Simulation summary

crystal	method	remark	thermochemical threshold energy at 0 K [eV]
the gas-phase ion-pair formation e⁻ + SiH2(NMe2) → SiH(NMe2)⁺ + H⁻ + e⁻	PBE0-D3(BJ)//ωB97X-D3(BJ)	not checked against measurements	9.56
In⁻ production from gas-phase InF by electron attachment with F atom loss	CCSD(T)//ωB97X-D3(BJ)	not checked against measurements; an atom's spin-orbit lowering may be too small	5.07
dissociative electron ionisation of isolated Ge(NH₂) (products: Ge, NH₂⁺, 2 e⁻)	r2SCAN-D4//ωB97X-D3(BJ)	not checked against measurements; an atom's spin-orbit lowering may be too small	14.69
gas-phase electron-impact dissociative ionization e + TaI₄ → TaI₃⁺ + I + 2e	PBE0-D3(BJ)//ωB97X-D3(BJ)	not checked against measurements; includes a large, rough spin-orbit shift	10.17